| Crystal | System | Functional | Remark | Result |
|---|---|---|---|---|
| initially clean TiN(100) with 1.4 nm⁻² N exchanged for O | 0.71 nm² surface cell | rev-vdW-DF2//r2SCAN+rVV10 | - | work function 3.11 eV; change in work function from the unmodified surface -0.07 eV |
| layer of CN adsorbed on the silicon-terminated (10-11) face of hexagonal-phase MoSi2 | surface cell area 1.07 nm² | rev-vdW-DF2 | the surface itself rearranges | work function (7.5 per nm²) 6.65 eV; mean Bader charge per adsorbate (7.5 per nm²) -1.63 e; work function (8.4 per nm²) 7.27 eV; mean Bader charge per adsorbate (8.4 per nm²) -1.53 e |